Task: estimate the ωB97M-V/SMD//B3LYP-D4 with no outer waters result for the aqueous conversion of [Ce(C4H5NO4)(H2O)6]⁺ (tricapped trigonal prismatic, doublet, ligand bound by 1 amine N and 2 carboxyl O) to [Ce(C4H6NO4)(OH)(H2O)6]⁺ (square antiprismatic, doublet, ligand bound by 1 carboxyl O, protonated at amine N) (balanced by liquid water; ligand, in any protonation state: L-aspartate) (remark: not checked against measurements).
Answer: standard Gibbs energy change at 25 °C 32.1 kJ/mol

Q: What does LC-ωPBE-D3(BJ)/SMD//B3LYP-D4 with no outer waters give for the aqueous conversion of [AsO(C2H3O2)2(OH)2]⁻ (trigonal bipyramidal, singlet, ligand bound by 2 carboxyl O) to [As(C2H3O2)2(OH)4]⁻ (octahedral, singlet, ligand bound by 2 carboxyl O) (balanced by liquid water; ligand, in any protonation state: acetate) (remark: not checked against measurements)?
A: The standard Gibbs energy change at 25 °C is 5.8 kJ/mol.

Q: What does r2SCAN-D4/SMD//B3LYP-D4 with no outer waters give for the aqueous conversion of [La(HSO4)(H2O)7]²⁺ (square antiprismatic, singlet, ligand bound by 1 sulfuryl O, protonated at sulfuryl O) to [La(HSO4)(H2O)8]²⁺ (tricapped trigonal prismatic, singlet, ligand bound by 1 sulfuryl O, protonated at sulfuryl O) (balanced by liquid water; ligand, in any protonation state: sulfate) (remark: not checked against measurements)?
A: The standard Gibbs energy change at 25 °C is -0.7 kJ/mol.

Task: estimate the LC-ωPBE-D3(BJ)/SMD//B3LYP-D4 with no outer waters result for the aqueous conversion of [Ni(NH3)2(H2O)4]³⁺ (octahedral, doublet) to [Ni(NH3)2(H2O)4]³⁺ (octahedral, quartet) (remark: not checked against measurements).
Answer: standard Gibbs energy change at 25 °C 94.3 kJ/mol

Task: estimate the ωB97M-V/SMD//B3LYP-D4 with 12 explicit outer waters and a learned potential's vibrations result for the aqueous conversion of [Mn(H2PO4)(H2O)5]²⁺ (octahedral, quintet, ligand bound by 1 phosphoryl O, protonated at phosphoryl O ×2) to [Mn(H3PO4)(OH)(H2O)4]²⁺ (octahedral, quintet, ligand bound by 1 phosphoryl O, protonated at phosphoryl O ×3) (balanced by liquid water; ligand, in any protonation state: phosphate) (remark: not checked against measurements; unsure by about 10 kJ/mol).
Answer: standard Gibbs energy change at 25 °C 14.0 kJ/mol

Q: What does LC-ωPBE-D3(BJ)/SMD//B3LYP-D4 with no outer waters give for the aqueous conversion of [Co(C6H18N4)(H2O)2]²⁺ (octahedral, quartet, ligand bound by 4 amine N) to [Co(C6H18N4)(H2O)]²⁺ (square pyramidal, doublet, ligand bound by 4 amine N) (balanced by liquid water; ligand, in any protonation state: triethylenetetramine) (remark: not checked against measurements)?
A: The standard Gibbs energy change at 25 °C is -4.7 kJ/mol.

Task: estimate the PBE0-D3(BJ)/SMD//B3LYP-D4 with no outer waters result for the aqueous conversion of [Co(C6H12NO4)(H2O)2]⁺ (distorted octahedral, quartet, ligand bound by 2 alcohol OH, 1 amine N and 1 carboxyl O, protonated at coordinated alcohol O ×2) to [Co(C6H12NO4)(H2O)3]⁺ (octahedral, quartet, ligand bound by 1 alcohol OH, 1 amine N and 1 carboxyl O, protonated at alcohol O and coordinated alcohol O) (balanced by liquid water; ligand, in any protonation state: bicinate) (remark: not checked against measurements).
Answer: standard Gibbs energy change at 25 °C 20.5 kJ/mol

Task: estimate the r2SCAN-D4/SMD//B3LYP-D4 with no outer waters result for the aqueous conversion of [Ti(C2H5NO2)(OH)(H2O)4]²⁺ (octahedral, doublet, ligand bound by 1 carboxyl O, protonated at amine N) to [Ti(C2H4NO2)(H2O)4]²⁺ (octahedral, doublet, ligand bound by 1 amine N and 1 carboxyl O) (balanced by liquid water; ligand, in any protonation state: glycinate) (remark: not checked against measurements).
Answer: standard Gibbs energy change at 25 °C 25.8 kJ/mol

Task: estimate the ωB97M-V/SMD//B3LYP-D4 with no outer waters result for the aqueous conversion of [La(SO4)(H2O)8]⁺ (capped square antiprismatic, singlet, ligand bound by 1 sulfuryl O) to [La(SO4)(H2O)7]⁺ (square antiprismatic, singlet, ligand bound by 1 sulfuryl O) (balanced by liquid water; ligand, in any protonation state: sulfate) (remark: not checked against measurements).
Answer: standard Gibbs energy change at 25 °C -6.8 kJ/mol

Task: estimate the r2SCAN-D4/SMD//B3LYP-D4 with no outer waters result for the aqueous conversion of [VO(H2PO4)(H2O)4]⁺ (distorted octahedral, doublet, ligand bound by 1 phosphoryl O, protonated at phosphoryl O ×2) to [VO(H2PO4)(H2O)3]⁺ (square pyramidal, doublet, ligand bound by 1 phosphoryl O, protonated at phosphoryl O ×2) (balanced by liquid water; ligand, in any protonation state: phosphate) (remark: not checked against measurements).
Answer: standard Gibbs energy change at 25 °C 8.1 kJ/mol

Task: estimate the LC-ωPBE-D3(BJ)/SMD//B3LYP-D4 with no outer waters result for the aqueous conversion of [Fe(C6H5O7)(OH)(H2O)2]²⁻ (octahedral, quintet, ligand bound by 1 alcohol OH and 2 carboxyl O, protonated at coordinated alcohol O) to [Fe(C6H5O7)(OH)(H2O)]²⁻ (trigonal bipyramidal, quintet, ligand bound by 1 alcohol OH and 2 carboxyl O, protonated at coordinated alcohol O) (balanced by liquid water; ligand, in any protonation state: citrate) (remark: not checked against measurements).
Answer: standard Gibbs energy change at 25 °C -2.4 kJ/mol

Q: What does ωB97M-V/SMD//B3LYP-D4 with no outer waters give for the aqueous conversion of [Zr(C6H5O3)(OH)3(H2O)] (distorted octahedral, singlet, ligand bound by 1 carbonyl O and 1 phenolic O) to [Zr(C6H5O3)(OH)3] (trigonal bipyramidal, singlet, ligand bound by 1 carbonyl O and 1 phenolic O) (balanced by liquid water; ligand, in any protonation state: maltolate) (remark: not checked against measurements)?
A: The standard Gibbs energy change at 25 °C is 14.0 kJ/mol.

Q: What does r2SCAN-D4/SMD//B3LYP-D4 with no outer waters give for the aqueous conversion of [Fe(H3SiO4)2(H2O)4] (octahedral, quintet, ligand bound by 2 O, protonated at O ×6) to [Fe(H3SiO4)2(H2O)3] (trigonal bipyramidal, quintet, ligand bound by 2 O, protonated at O ×6) (balanced by liquid water; ligand, in any protonation state: silicate) (remark: not checked against measurements)?
A: The standard Gibbs energy change at 25 °C is -5.2 kJ/mol.

Q: What does ωB97M-V/SMD//B3LYP-D4 with 12 explicit outer waters and a learned potential's vibrations give for the aqueous conversion of [Zr(C3H4O3)(H2O)6]²⁺ (square antiprismatic, singlet, ligand bound by 1 alcohol O and 1 carboxyl O) to [Zr(C3H5O3)(OH)(H2O)5]²⁺ (dodecahedral, singlet, ligand bound by 1 alcohol OH and 1 carboxyl O, protonated at coordinated alcohol O) (balanced by liquid water; ligand, in any protonation state: L-lactate) (remark: not checked against measurements; unsure by about 10 kJ/mol)?
A: The standard Gibbs energy change at 25 °C is 3.0 kJ/mol.

Task: estimate the LC-ωPBE-D3(BJ)/SMD//B3LYP-D4 with no outer waters result for the aqueous conversion of [In(C3H7NO2)(OH)(H2O)4]²⁺ (octahedral, singlet, ligand bound by 1 carboxyl O, protonated at amine N) to [In(C3H7NO2)(OH)(H2O)5]²⁺ (pentagonal bipyramidal, singlet, ligand bound by 1 carboxyl O, protonated at amine N) (balanced by liquid water; ligand, in any protonation state: L-alaninate) (remark: not checked against measurements).
Answer: standard Gibbs energy change at 25 °C 30.0 kJ/mol

Q: What does ωB97M-V/SMD//B3LYP-D4 with 12 explicit outer waters and a learned potential's vibrations give for the aqueous conversion of [Ca(C6H6O7)(H2O)5] (dodecahedral, singlet, ligand bound by 1 alcohol OH and 2 carboxyl O, protonated at carboxyl O and coordinated alcohol O) to [Ca(C6H6O7)(H2O)6] (capped octahedral, singlet, ligand bound by 1 carboxyl O, protonated at alcohol O and carboxyl O) (balanced by liquid water; ligand, in any protonation state: citrate) (remark: not checked against measurements; unsure by about 10 kJ/mol)?
A: The standard Gibbs energy change at 25 °C is 9.0 kJ/mol.

Task: estimate the ωB97M-V/SMD//B3LYP-D4 with no outer waters result for the aqueous conversion of [Mn(NO3)2(H2O)4] (pentagonal bipyramidal, sextet, ligand bound by 3 O) to [Mn(NO3)2(H2O)2] (octahedral, sextet, ligand bound by 4 O) (balanced by liquid water; ligand, in any protonation state: nitrate) (remark: not checked against measurements).
Answer: standard Gibbs energy change at 25 °C 10.2 kJ/mol

Task: estimate the r2SCAN-D4/SMD//B3LYP-D4 with no outer waters result for the aqueous conversion of [Pt(SO4)2(H2O)2]²⁻ (square planar, singlet, ligand bound by 2 sulfuryl O) to [Pt(SO4)2(H2O)]²⁻ (square planar, singlet, ligand bound by 3 sulfuryl O) (balanced by liquid water; ligand, in any protonation state: sulfate) (remark: not checked against measurements).
Answer: standard Gibbs energy change at 25 °C 7.8 kJ/mol

Task: estimate the LC-ωPBE-D3(BJ)/SMD//B3LYP-D4 with no outer waters result for the aqueous conversion of [Ce(C2H5NO2)2(OH)2(H2O)4]²⁺ (dodecahedral, singlet, ligand bound by 2 carboxyl O, protonated at amine N ×2) to [CeO(C2H5NO2)2(H2O)3]²⁺ (octahedral, singlet, ligand bound by 2 carboxyl O, protonated at amine N ×2) (balanced by liquid water; ligand, in any protonation state: glycinate) (remark: not checked against measurements).
Answer: standard Gibbs energy change at 25 °C -30.3 kJ/mol

Q: What does ωB97M-V/SMD//B3LYP-D4 with 12 explicit outer waters and a learned potential's vibrations give for the aqueous conversion of [Sn(C2H7NO)(OH)(H2O)]⁺ (seesaw, singlet, ligand bound by 1 alcohol OH and 1 amine N, protonated at coordinated alcohol O) to [Sn(C2H6NO)(H2O)2]⁺ (seesaw, singlet, ligand bound by 1 alcohol O and 1 amine N) (balanced by liquid water; ligand, in any protonation state: ethanolamine) (remark: not checked against measurements; unsure by about 10 kJ/mol)?
A: The standard Gibbs energy change at 25 °C is 14.0 kJ/mol.

Q: What does LC-ωPBE-D3(BJ)/SMD//B3LYP-D4 with no outer waters give for the aqueous conversion of [Zr(C7H4O3)(H2O)6]²⁺ (square antiprismatic, singlet, ligand bound by 1 carboxyl O and 1 phenolic O) to [Zr(C7H5O3)(OH)(H2O)5]²⁺ (dodecahedral, singlet, ligand bound by 2 carboxyl O, protonated at phenolic O) (balanced by liquid water; ligand, in any protonation state: salicylate) (remark: not checked against measurements)?
A: The standard Gibbs energy change at 25 °C is 8.9 kJ/mol.

Q: What does r2SCAN-D4/SMD//B3LYP-D4 with no outer waters give for the aqueous conversion of [Ce(C2O4)(OH)(H2O)5]⁺ (square antiprismatic, singlet, ligand bound by 2 carboxyl O) to [Ce(C2O4)(OH)(H2O)4]⁺ (pentagonal bipyramidal, singlet, ligand bound by 2 carboxyl O) (balanced by liquid water; ligand, in any protonation state: oxalate) (remark: not checked against measurements)?
A: The standard Gibbs energy change at 25 °C is -1.4 kJ/mol.

Q: What does ωB97M-V/SMD//B3LYP-D4 with no outer waters give for the aqueous conversion of [TeO(C3H2O4)(OH)4]²⁻ (octahedral, singlet, ligand bound by 1 carboxyl O) to [TeO2(C3H2O4)(OH)2]²⁻ (octahedral, singlet, ligand bound by 2 carboxyl O) (balanced by liquid water; ligand, in any protonation state: malonate) (remark: not checked against measurements)?
A: The standard Gibbs energy change at 25 °C is 17.7 kJ/mol.

Q: What does PBE0-D3(BJ)/SMD//B3LYP-D4 with no outer waters give for the aqueous conversion of [Sr(NH2OH)(OH)(H2O)6]⁺ (dodecahedral, singlet, ligand bound by 1 amine N, protonated at O on N) to [Sr(NH2O)(H2O)6]⁺ (capped octahedral, singlet, ligand bound by 1 O on N) (balanced by liquid water; ligand, in any protonation state: hydroxylamine) (remark: not checked against measurements)?
A: The standard Gibbs energy change at 25 °C is 11.4 kJ/mol.